Simulation summary

| crystal | system | method | result |
|---|---|---|---|
| the fourth intermediate in the aqueous cleavage of the Si-Si bond of SiF3-SiF3 (a cluster model of silicon) by F⁻ | 3 further explicit waters, etchant at 1 mol/L, associative path; at this point: with the bond broken and a new group on the center | B3LYP-D4/C-PCM | Si-Si bond distance (bond to the leaving group) 5.443 Å; Si-O bond length (entering group) 1.677 Å; entering group–reaction centre–leaving group bond angle 59 ° |
| the intermediate in the aqueous oxidation of the Si-Si bond of SiF2-Si on an edge of a ten-atom cage cut from silicon and capped with H, as on a (100) face (a cluster model of silicon) by H2O2 with HF | 3 further explicit waters, etchant at 1 mol/L, its parts already together, multistep oxidation; at this point: adduct | B3LYP-D4/C-PCM | Si-Si bond distance (bond to the leaving group) 2.371 Å; Si-O bond length (entering group) 1.856 Å; entering group–reaction centre–leaving group bond angle 86 ° |
| first activated complex in the wet oxidation of the Si-Si bond of silicon cluster SiH$_{2}$(SiH$_{3}$)-SiH$_{3}$ by HO$_{2}$⁻ in aqueous solution | 1 further explicit water, etchant at 1 mol/L, multistep oxidation; at this point: Si-O forms | B3LYP-D4/C-PCM | Si-Si bond distance (bond to the leaving group) 2.331 Å; magnitude of the imaginary vibrational frequency 79 cm^-1 |
| third transition state in the aqueous cleavage of the Si-Si bond of SiF-Si at a corner of a ten-atom cage cut from silicon and capped with H, as on a (111) face (a cluster model of silicon) by NH2O⁻ | 3 further explicit waters, etchant at 1 mol/L, associative path; at this point: H transfer | B3LYP-D4/C-PCM | Si-Si bond distance (bond to the leaving group) 4.240 Å; magnitude of the imaginary vibrational frequency 902 cm^-1 |